Calculated properties

Task: estimate the GGA-PBEsol result for AgCuS (space group P4/nmm) ((100) in-plane biaxial strain of +2.4%).
Answer: energy relative to the unstrained cell 5.950 meV/atom and mean in-plane stress, positive in tension 2.592 GPa

Task: estimate the PET-MAD-S 1.6 (machine-learned potential) result for InGaN2 (space group P3m1) (+0.5% biaxial strain in the (10-10) plane).
Answer: energy relative to the unstrained cell 0.689 meV/atom and mean in-plane stress, positive in tension 1.554 GPa

Q: What does PET-OMAD-S (machine-learned potential) give for Al5BN6 (space group R3) ((0001) in-plane biaxial strain of +0.5%)?
A: The energy relative to the unstrained cell is 0.750 meV/atom and the mean in-plane stress, positive in tension is 2.413 GPa.

Task: estimate the PET-MAD-S 1.6 (machine-learned potential) result for Hf2Zr3N5 (space group R-3m) (-3% biaxial strain in the (0001) plane).
Answer: energy relative to the unstrained cell 24.59 meV/atom and mean in-plane stress, positive in tension -11.19 GPa

Task: estimate the PET-OMat-S (machine-learned potential) result for ordered Ga0.5Al0.5N (space group P3m1) ((0001) in-plane biaxial strain of -0.8%).
Answer: energy relative to the unstrained cell 1.855 meV/atom and mean in-plane stress, positive in tension -3.443 GPa

Task: estimate the r2SCAN+D3(BJ) result for a sheet of ZrSnTe4 (biaxially strained in plane by +1.6%).
Answer: energy relative to the unstrained cell 4.719 meV/atom and mean in-plane stress, positive in tension 0.906 N/m

Task: estimate the GGA-PBEsol result for PbSnSeTe (space group P4/mmm) (+1% [110] uniaxial strain).
Answer: energy relative to the unstrained cell 1.124 meV/atom and uniaxial stress, positive in tension 1.248 GPa

Q: What does PET-OMAD-S (machine-learned potential) give for GaScO3 (space group Cm) (+1.8% shear, axes [001] and [010])?
A: The energy relative to the unstrained cell is 0.711 meV/atom and the shear stress is 1.112 GPa.

Task: estimate the MACE-MPA-0+D3(BJ) (machine-learned potential) result for ordered Sc0.5Al0.5N (space group C2/m) ((010) in-plane biaxial strain of +1.6%).
Answer: energy relative to the unstrained cell 7.802 meV/atom and mean in-plane stress, positive in tension 7.762 GPa

Task: estimate the revPBE+D3 result for ordered ZnS0.5Se0.5 (space group P3m1) ((0001) in-plane biaxial strain of +1.5%).
Answer: energy relative to the unstrained cell 3.637 meV/atom and mean in-plane stress, positive in tension 2.075 GPa

Task: estimate the PET-OMat-S+D3(BJ) (machine-learned potential) result for Ba4HfO6 (space group R-3c) ((0001) in-plane biaxial strain of -0.5%).
Answer: energy relative to the unstrained cell 0.464 meV/atom and mean in-plane stress, positive in tension -0.813 GPa

Q: What does PET-OMat-S (machine-learned potential) give for Ta4NbCr3C4 (space group Pm) (+5.4% shear strain between [001] and [010])?
A: The energy relative to the unstrained cell is 16.33 meV/atom and the shear stress is 7.725 GPa.

Q: What does PET-OMat-S+D3(BJ) (machine-learned potential) give for ordered InTe0.125S0.125Se0.75 (space group R3m) ((0001) in-plane biaxial strain of -1%)?
A: The energy relative to the unstrained cell is 1.383 meV/atom and the mean in-plane stress, positive in tension is -0.760 GPa.

Q: What does GGA-PBEsol give for a sheet of HfSSe (biaxially strained in plane by +1.6%)?
A: The energy relative to the unstrained cell is 5.343 meV/atom and the mean in-plane stress, positive in tension is 1.406 N/m.

Task: estimate the SevenNet-l3i5 (machine-learned potential) result for In6PtGe2O9 (space group Fm-3m) ((001) in-plane biaxial strain of +1%).
Answer: energy relative to the unstrained cell 1.180 meV/atom and mean in-plane stress, positive in tension 1.267 GPa

Q: What does PET-OMat-S (machine-learned potential) give for a sheet of C (+3.2% biaxial strain in its plane)?
A: The energy relative to the unstrained cell is 63.67 meV/atom and the mean in-plane stress, positive in tension is 11.20 N/m.

Task: estimate the EAM (force field) result for AlCu (space group P4/mmm) (-0.75% uniaxial strain along [110]) (remark: doubtful: it relaxed to a cell whose proportions differ from the given one's by over 8%).
Answer: energy relative to the unstrained cell 0.240 meV/atom and uniaxial stress, positive in tension -0.802 GPa

Q: What does GGA-PBE give for Al3AsSb2 (space group Imm2) ((001) biaxial strain, ε∥ = -3%, ε⊥ = 0)?
A: The energy relative to the unstrained cell is 20.95 meV/atom and the mean in-plane stress, positive in tension is -4.241 GPa.

Task: estimate the PET-OMAD-S (machine-learned potential) result for ordered Sn0.25Si0.25Ge0.5 (space group P3m1) ((0001) biaxial strain, ε∥ = +3%, ε⊥ = 0).
Answer: energy relative to the unstrained cell 18.60 meV/atom and mean in-plane stress, positive in tension 3.747 GPa

Task: estimate the r2SCAN meta-GGA result for Si7C (space group P3m1) (-0.8% [11-20] uniaxial strain) (remark: doubtful: it includes the strain energy of another functional's geometry).
Answer: energy relative to the unstrained cell -0.025 meV/atom

Q: What does PET-MAD-S 1.6 (machine-learned potential) give for Y2Sc4InN7 (space group R3m) ((11-20) in-plane biaxial strain of +3%)?
A: The energy relative to the unstrained cell is 26.73 meV/atom and the mean in-plane stress, positive in tension is 10.96 GPa.

Task: estimate the GGA-PBEsol result for PbGeSi14 (space group P-42m) (+2% biaxial strain in the (100) plane, other dimensions held).
Answer: energy relative to the unstrained cell 9.634 meV/atom and mean in-plane stress, positive in tension 3.587 GPa

Task: estimate the PET-OMat-S (machine-learned potential) result for BaCeO2F2 (space group R3m) ((10-10) in-plane biaxial strain of +1%).
Answer: energy relative to the unstrained cell 0.970 meV/atom and mean in-plane stress, positive in tension 0.919 GPa

Task: estimate the GGA-PBEsol result for fluorite CeO2 ((111) biaxial strain, ε∥ = +1.5%, ε⊥ = 0).
Answer: energy relative to the unstrained cell 6.710 meV/atom and mean in-plane stress, positive in tension 5.843 GPa

Task: estimate the CHGNet 0.3.0 (machine-learned potential) result for ScTaPd6 (space group P4/mmm) (+4.5% uniaxial strain along [001]).
Answer: energy relative to the unstrained cell 5.208 meV/atom and uniaxial stress, positive in tension 2.407 GPa

Task: estimate the GGA-PBEsol result for CuPt-ordered Ga0.5Al0.5As (space group R3m) (-1.5% [0001] uniaxial strain).
Answer: energy relative to the unstrained cell 2.053 meV/atom and uniaxial stress, positive in tension -1.892 GPa

Q: What does PET-MAD-S 1.6 (machine-learned potential) give for ordered Hf0.5Ti0.5O2 (space group P21/c) (+1% [100] uniaxial strain)?
A: The energy relative to the unstrained cell is 0.673 meV/atom and the uniaxial stress, positive in tension is 1.877 GPa.

Q: What does GGA-PBEsol give for Pb5Zr3Ti2O15 (space group Cm) (+1% uniaxial strain along [100])?
A: The energy relative to the unstrained cell is 0.337 meV/atom and the uniaxial stress, positive in tension is 0.759 GPa.

Task: estimate the GGA-PBEsol result for PdZnPb8 (space group C222) ((010) biaxial strain, ε∥ = +2.4%, ε⊥ = 0).
Answer: energy relative to the unstrained cell 9.624 meV/atom and mean in-plane stress, positive in tension 2.206 GPa

Task: estimate the PET-OMat-S+D3(BJ) (machine-learned potential) result for zinc-blende AlAs ((001) in-plane biaxial strain of -1.5%).
Answer: energy relative to the unstrained cell 3.642 meV/atom and mean in-plane stress, positive in tension -1.695 GPa

Q: What does DFT-LDA give for a sheet of Sb (-1% biaxial strain in its plane)?
A: The energy relative to the unstrained cell is 3.282 meV/atom and the mean in-plane stress, positive in tension is -0.817 N/m.

Q: What does SevenNet-l3i5 (machine-learned potential) give for Na7LiB4O10 (space group P1) (+1% biaxial strain in the (001) plane)?
A: The energy relative to the unstrained cell is 0.413 meV/atom and the mean in-plane stress, positive in tension is 0.555 GPa.